DFT results

TaNi6Cu5 (P2/m), neutral Cu-on-Ni antisite (next to 7 Cu, 4 Ni and 1 Ta), 24-atom cell by DFT-r2SCAN -> density of states N(E) averaged over approximately EF ± 0.4 eV 0.541 states/eV per atom
AlYO2S (P4mm, #99), neutral sulfur vacancy, 40-atom supercell, referenced to the pure elements by MACE-MPA-0 (machine-learned potential) -> energy of formation 4.4 eV
Fe3Ti2As2 (R3m, #160), yttrium-on-titanium substitution (13-fold site), Y doping level: 25% by PBEsol+SOC (remark: doubtful: the moment doesn't fit the electron count, so bands are partly filled on this k-mesh) -> cell spin magnetic moment 3.858 Bohr magnetons, highest spin magnetic moment among all atomic sites 2.049 Bohr magnetons, maximum absolute site-resolved orbital moment m_orb 0.061 Bohr magnetons
SnGa3Pt4Sr2 (P-4m2, #115), neutral tin antisite on the platinum site (site 3 of 3), 30-atom host supercell by DFT-r2SCAN -> density of states N(E) averaged over approximately EF ± 0.4 eV 0.392 states/eV per atom